{"compound": "YScCu₂Ga₂", "space_group": "#164", "method": "HSE03", "calculated band gap [eV]": 0.00}
{"compound": "ordered ZnS₀.₂Te₀.₈", "space_group": "#44", "method": "hybrid DFT (HSE06)", "calculated band gap [eV]": 1.92}
{"compound": "RbAu₃Si", "space_group": "#160", "system": "biaxial ε∥ = +1%, (11-20) plane", "method": "HISS", "calculated band gap [eV]": 0.24}
{"compound": "Mg₂BeHgZn₂Te₆", "space_group": "#5", "system": "under +4.5% shear between [100] and [010]", "method": "DD-r2SCANH", "calculated band gap [eV]": 2.24}
{"compound": "Ni₃RhAl₆", "space_group": "#38", "method": "TPSS", "calculated band gap [eV]": 0.00}
{"compound": "In₃AsS₂Se₄", "space_group": "#8", "system": "at the lattice parameters of Sb₃AsS₂Se₄", "method": "HSEsol", "calculated band gap [eV]": 0.92}
{"compound": "InGaAl₂N₄", "space_group": "#111", "system": "pressurized to 2.5 GPa", "method": "DFT (r2SCAN)", "calculated band gap [eV]": 2.46}
{"compound": "MgCd₃SeTe₃", "space_group": "#156", "system": "[11-20] axis strained uniaxially by +1.5%", "method": "HSEsol", "calculated band gap [eV]": 1.32}
{"compound": "Cu₅AuIn₂", "space_group": "#139", "system": "at the lattice parameters of Pd₅AuIn₂", "method": "hybrid DFT (HSE06)", "calculated band gap [eV]": 0.00}
{"compound": "In₆WO₁₂", "space_group": "#148", "system": "[0001] axis strained uniaxially by -1.2%", "method": "DFT (r2SCAN)", "calculated band gap [eV]": 2.76}
{"compound": "MoCu₆Al", "space_group": "#123", "system": "at the lattice parameters of MoNi₆Al", "method": "hybrid DFT (HSE06)", "calculated band gap [eV]": 0.00}
{"compound": "ordered Sn₀.₅Si₀.₅O₂", "space_group": "#65", "system": "biaxial ε∥ = -4.5%, (001) plane", "method": "GW (G0W0@r2SCAN)", "calculated band gap [eV]": 5.57}